Calculated properties

- CH₃CH₂O adsorbed on the Rh (111) facet: r2SCAN+rVV10//rev-vdW-DF2 (remark: the same calculation in rev-vdW-DF2 missed its lab check; the slab's lower magnetic state isn't used) ΔEf (vs. CH₄(g), H₂O(g), H₂(g)) 1.19 eV
- atomic C adsorbed on Co/Si-terminated CoSi(100) precovered with 12.8 Si per nm², 1.17 nm² cell: r2SCAN+rVV10//rev-vdW-DF2 (remark: the same calculation in rev-vdW-DF2 missed its lab check on clean surfaces; the surface itself rearranges; the slab's lower magnetic state isn't used) formation energy relative to CH₄(g) and H₂(g) 2.39 eV, change in E_ads with respect to the pristine surface (positive = less strongly bound) -0.39 eV
- CH₃CH₂C(C)O adsorbed on the Ru (101̄5) facet: optB88-vdW//rev-vdW-DF2 (remark: the same calculation in rev-vdW-DF2 missed its lab check) ΔEf (vs. CH₄(g), H₂O(g), H₂(g)) 2.19 eV
- CHCHCHC adsorbed on Si-terminated NbSi2(10-12): optB88-vdW//rev-vdW-DF2 (remark: the same calculation in rev-vdW-DF2 missed its lab check) formation energy relative to CH₄(g) and H₂(g) 3.68 eV